Computed values

Formula	Symmetry	Method	Theoretical max. energy gap near EF [eV]	Theoretical electronic gap between occupied and empty levels [eV]
TiSi3O8	P3	HSE06	6.128	6.128